DFT results

YB2C2 [P4/mbm] by DFT (r2SCAN) -> room-temperature resistivity 17.2 μΩ·cm
Sr2Al2Si2P5N [P1] by vdW-DF3-opt1 (remark: doubtful: it includes the strain energy of another functional's geometry) -> formation energy referenced to the P21 phases of SrAlSiN3 and SrAlSiP3 26.41 meV atom⁻¹